First-principles data

When an O atom (bonded to 3 Ga; 3.80 Å from the defect) at an O vacancy holding one H (charge +1; as H on metal; the missing O was bonded to 2 In and 1 Ga; nearest metals In at 2.0 Å, Ga at 2.0 Å, In at 2.1 Å, Ga at 3.0 Å and In at 3.5 Å) in amorphous InGaZnO₄ with a low mass density of 5.24 g cm⁻³ is calculated with r2SCAN meta-GGA (remark: such values missed their lab check; a learned potential made the glass), the ¹⁷O quadrupole coupling constant (C_Q) is 4.87 MHz and the quadrupolar asymmetry is 0.40.